crystal  case  theory  remark  C_Q (e²qQ/h) of ¹⁷O [MHz]
InGaZnO4 (amorphous, low density, 4.75 g/cm³)  O atom (bonded to 1 In, 1 Ga and 1 Zn; 3.69 Å from the defect) at an O vacancy (charge +2; the missing O was bonded to 3 In; nearest metals In at 2.4 Å, In at 2.6 Å, In at 2.9 Å, Zn at 3.1 Å and In at 4.0 Å)  HSE06 on r2SCAN geometries  such values missed their lab check; a learned potential made the glass  5.33